SevenNet-l3i5 (machine-learned potential) run on Ru2CoNi in Pmmm finished: formation energy = 0.16 eV/atom
r2SCAN run on Sn4GeC3 in P-43m (remark: doubtful: it includes the strain energy of another functional's geometry) finished: formation energy = 0.75 eV/atom